Relaxed structures from a DFT study of Pd on Se's site in free-standing monolayer 2H-MoSe2

They can include metastable forms and reference structures, such as a clean host or a free molecule. Learned potentials proposed many of the starting structures, and made any amorphous part.

A slab (Mo36PdSe71, charge +1, net moment 1 μB), relaxed in HSE06:
108
Lattice="19.6876 0 0 -9.8438 17.05 0 0 0 19" pbc="T T F"
Se -0.002 1.893 7.725
Se 3.283 1.91 7.748
Se 16.406 1.906 7.745
Se -1.652 4.735 7.745
Se 1.655 4.73 7.748
Se -8.209 16.093 7.745
Se 8.213 16.096 7.745
Se 6.565 1.899 7.801
Se 9.842 1.897 7.811
Se 13.124 1.902 7.799
Se 4.923 4.737 7.8
Se 8.204 4.74 7.814
Se 11.485 4.737 7.813
Se 14.761 4.737 7.799
Se -3.284 7.575 7.8
Se -0.001 7.578 7.789
Se 3.287 7.577 7.8
Se 6.566 7.576 7.814
Se 9.842 7.577 7.817
Se 13.123 7.58 7.813
Se -4.926 10.417 7.81
Se -1.642 10.422 7.803
Se 1.645 10.418 7.803
Se 4.923 10.416 7.811
Se 8.204 10.419 7.814
Se 11.486 10.417 7.813
Se -6.566 13.26 7.8
Se -3.28 13.258 7.803
Se -0.002 13.26 7.804
Se 3.283 13.261 7.803
Se 6.569 13.256 7.8
Se 9.842 13.257 7.799
Se -4.922 16.101 7.789
Se -1.639 16.107 7.803
Se 1.642 16.104 7.803
Se 4.92 16.101 7.789
Mo 0.003 0.019 9.366
Mo 3.256 0.018 9.41
Mo 6.554 0.003 9.448
Mo 13.132 0.008 9.447
Mo 16.432 0.015 9.41
Mo -1.623 2.835 9.366
Mo 1.618 2.829 9.371
Mo 4.908 2.837 9.441
Mo 14.785 2.837 9.439
Mo -3.273 5.669 9.44
Mo 0.003 5.652 9.41
Mo 3.271 5.673 9.441
Mo -1.641 8.52 9.447
Mo 1.639 8.516 9.447
Mo -8.211 14.223 9.44
Mo -4.926 14.21 9.447
Mo 4.932 14.21 9.447
Mo 8.209 14.227 9.44
Mo 9.846 0 9.457
Mo 8.198 2.845 9.462
Mo 11.487 2.839 9.461
Mo 6.557 5.68 9.462
Mo 9.846 5.682 9.468
Mo 13.129 5.684 9.461
Mo -4.917 8.52 9.461
Mo 4.922 8.519 9.461
Mo 8.203 8.528 9.468
Mo 11.483 8.524 9.467
Mo -6.564 11.374 9.461
Mo -3.284 11.365 9.457
Mo 0.003 11.363 9.454
Mo 3.282 11.369 9.457
Mo 6.562 11.37 9.461
Mo 9.847 11.37 9.461
Mo -1.642 14.213 9.454
Mo 1.641 14.208 9.454
Se 3.204 1.894 11.062
Se 6.542 1.893 11.102
Se 9.842 1.892 11.111
Se 13.148 1.897 11.101
Se 16.488 1.892 11.06
Se -1.6 4.673 11.06
Se 1.602 4.669 11.062
Se 4.904 4.726 11.101
Se 8.198 4.735 11.116
Se 11.492 4.732 11.115
Se 14.781 4.725 11.099
Se -0.002 7.544 11.08
Se -3.268 7.558 11.101
Se 3.27 7.561 11.102
Se 6.559 7.574 11.116
Se 9.842 7.577 11.12
Se 13.131 7.577 11.115
Se -4.922 10.419 11.111
Se -1.639 10.413 11.103
Se 1.641 10.409 11.104
Se 4.919 10.419 11.111
Se 8.203 10.428 11.115
Se 11.487 10.425 11.115
Se -6.573 13.283 11.101
Se -3.286 13.265 11.104
Se -0.002 13.26 11.104
Se 3.288 13.269 11.104
Se 6.576 13.279 11.102
Se 9.842 13.279 11.099
Se -4.952 16.118 11.081
Se -1.648 16.108 11.104
Se 1.651 16.105 11.104
Se 4.949 16.119 11.08
Se -8.238 16.17 11.06
Se 8.242 16.174 11.06
Pd -0.01 1.889 11.275
